Nd2TeS2 [P-3m1] | r2SCAN | crystallographic density D_x 5.47 g/cm³ | signed distance to the hull of all other phases (positive above) -17 meV per atom
LiCo3CrO5 [C2] | r²SCAN+U | crystallographic density D_x 5.65 g/cm³ | signed distance to the hull of all other phases (positive above) 39 meV per atom
MgThF6 [Fm-3m] | r2SCAN | crystallographic density D_x 4.10 g/cm³ | signed distance to the hull of all other phases (positive above) 85 meV per atom | cohesive energy 5.74 eV/atom
GaAl2CrO6 [Cm] | r²SCAN+U | crystallographic density D_x 4.52 g/cm³ | signed distance to the hull of all other phases (positive above) 20 meV per atom
Ca2CoZr2O7 [C2/c] | r²SCAN+U | crystallographic density D_x 4.16 g/cm³ | signed distance to the hull of all other phases (positive above) 116 meV per atom
spinel Y2CdS4 [Fd-3m] | r²SCAN+D4 | crystallographic density D_x 3.94 g/cm³ | signed distance to the hull of all other phases (positive above) -2 meV per atom; vs experiment: density 3.94 g/cm³ (spinel, calculated from X-ray cell)
Ba5PtTlGe [Fmmm] | PBE | crystallographic density D_x 6.05 g/cm³ | signed distance to the hull of all other phases (positive above) 18 meV per atom | cohesive energy 3.10 eV/atom | DOS at the Fermi level 0.73 per eV per atom
LiFe4ScO8 [R3m] | r2SCAN | crystallographic density D_x 4.45 g/cm³ | signed distance to the hull of all other phases (positive above) 81 meV per atom | cohesive energy 5.43 eV/atom